WPd6Zn (P4/mmm) by DFT-r2SCAN => imaginary part of the interband dielectric function at 3 eV 21, imaginary part of the interband dielectric function at 5 eV 7.0